Computed values

At the rev-vdW-DF2 level, atomic sulfur adsorbed on the aluminum-terminated (110) surface of Al3Ta (1.4 S atoms/nm², most stable site) shows a vibrational wavenumber of S in the frozen host (lowest of its three modes) of 149 cm⁻¹, a S vib. freq. (fixed host, 2nd highest of 3 modes) of 269 cm⁻¹ and a largest of the three sulfur vibration frequencies in the rigid-lattice approximation of 318 cm⁻¹. According to rev-vdW-DF2, subsurface interstitial S under the Ni-terminated δ-Ni2Si(100) surface (axes b < a < c, 1.9 S atoms/nm², most stable site 2.15 to 4.3 Å deep) (remark: a host atom moved far off its site; metastable, as a structure with a displaced host atom lies over 1 eV lower) has a vibrational wavenumber of S in the frozen host (lowest of its three modes) of 306 cm⁻¹, a S vib. freq. (fixed host, 2nd highest of 3 modes) of 336 cm⁻¹ and a largest of the three sulfur vibration frequencies in the rigid-lattice approximation of 437 cm⁻¹.